{"formula": "one added water molecule (whole or as two hydroxyls) in amorphous Ga-Zn oxide (Ga:Zn = 5:1)", "case": "at a site beside a void where it rests at charge 0 as a whole molecule, with O bonded to Ga at 1.96 Å", "xc": "hybrid DFT (HSE06)", "remark": "a learned potential made the glass; not checked against measurements, and a related check on crystals missed; one site in one model", "relative energy of the two-OH form (intact molecule taken as zero) [eV]": 0.20}